DFT results

In₂Pd₃Sb (space group Cmcm), (110) surface, 12.2 Å film / optB86b-vdW / workfunction 4.59 eV
UBN (space group Cmcm), (100) surface, 3.5 Å film / r2SCAN / workfunction 3.12 eV